Computed values

low-density a-InGaZnO4 (ρ = 5.53 g/cm³), O atom (bonded to 1 In, 1 Ga and 1 Zn; 2.96 Å from the defect) at an O vacancy holding one H (charge -1; as H on metal; the missing O was bonded to 1 Ga and 2 Zn; nearest metals Zn at 1.8 Å, Zn at 2.5 Å, Ga at 2.7 Å, Zn at 3.4 Å and Ga at 3.8 Å); HSE06 on r2SCAN geometries (remark: such values missed their lab check; a learned potential made the glass; metals trap two of the electrons, and in HSE06 such forms are almost never as stable as charge +1); C_Q(¹⁷O) 3.87 MHz
amorphous In-Ga-Zn-O (In:Ga:Zn = 2:1:1), O atom (bonded to 1 In and 2 Ga; 2.89 Å from the defect) at an O vacancy holding two H (charge +2; as one H on metal and a hydroxyl; the missing O was bonded to 3 In and 1 Zn; nearest metals Zn at 1.8 Å, In at 2.1 Å, In at 2.4 Å, In at 2.4 Å and Ga at 3.8 Å); HSE06 on r2SCAN geometries (remark: such values missed their lab check; a learned potential made the glass); C_Q(¹⁷O) 4.92 MHz